Simulation summary

DD-PBE0 on HSE06 geometries run on tetragonal GeO2, Ge-site Pt, charge +1, spin 1/2, about D2h symmetry, nucleus: Ge with 6 O at 1.87 to 1.93 Å, 3.47 Å from the atom with the most spin, mean of 4 alike (remark: the isotropic part lacks core polarization) finished: isotropic hyperfine coupling A_iso of the ⁷³Ge nucleus = 0.69 MHz, uniaxial part (A∥ − A_iso)/2 of the Ge-73 hyperfine tensor = -0.03 MHz
r2SCAN on HSE06 geometries run on Ge, N–vacancy pair, at the measured lattice, charge -2, spin 1/2, about Cs symmetry, nucleus: Ge with 3 Ge at 2.48 to 2.53 Å, with the most spin, mean of 2 alike (remark: probably depends on the cell's size; sensitive to the k-mesh; the isotropic part lacks core polarization) finished: isotropic hyperfine coupling A_iso of the ⁷³Ge nucleus = -173 MHz, uniaxial part (A∥ − A_iso)/2 of the Ge-73 hyperfine tensor = -6.31 MHz
DFT-HSE06 run on zinc-blende Si0.5Ge0.5, Si-site Au, an ordered alloy, charge 0, spin 1/2, about Cs symmetry, nucleus: Ge with 3 Si at 2.35 to 2.39 Å and 1 Au at 2.43 Å, 4.06 Å from the atom with the most spin (remark: not the lowest state that a search found; the ground state is unsure; sensitive to the k-mesh; rough, as it's sensitive to the k-mesh; the isotropic part lacks core polarization) finished: isotropic hyperfine coupling A_iso of the ⁷³Ge nucleus = -8.91 MHz, uniaxial part (A∥ − A_iso)/2 of the Ge-73 hyperfine tensor = -3.05 MHz
DD-PBE0 on HSE06 geometries run on C-type O3Y2, Y-site Ge neighboring the O vacancy, charge 0, spin 1/2, on the Y site with 6 O at a mean 2.28 Å, about C1 symmetry, nucleus: Ge with 2 O at 1.92 Å, part of the defect and with the most spin (remark: this charge is never the stable one; the isotropic part lacks core polarization) finished: isotropic hyperfine coupling A_iso of the ⁷³Ge nucleus = -219 MHz, uniaxial part (A∥ − A_iso)/2 of the Ge-73 hyperfine tensor = -17.3 MHz
r2SCAN on HSE06 geometries run on monoclinic O2Zr (space group P2_1/c), Zr-site Ge neighboring Zr-site Ge, charge -1, spin 1/2, about C1 symmetry, nucleus: Ge with 5 O at 1.85 to 1.97 Å, part of the defect, 4.15 Å from the atom with the most spin (remark: this charge is never the stable one; the isotropic part lacks core polarization) finished: isotropic hyperfine coupling A_iso of the ⁷³Ge nucleus = -3.20 MHz, uniaxial part (A∥ − A_iso)/2 of the Ge-73 hyperfine tensor = -0.07 MHz